Calculated properties

Sc₂Se (Pnma, #62), (100) slab, 14.4 Å film
functional: r²SCAN+D3(BJ)-ATM
surface formation energy: 1.11 J m⁻²

CdZn₃S₃Se (P3m1, #156), neutral sulfur monovacancy (next to 3 Cd and 1 Zn), 32-atom cell, from the pure elements
functional: MACE-MPA-0 (machine-learned potential)
formation energy: 2.37 eV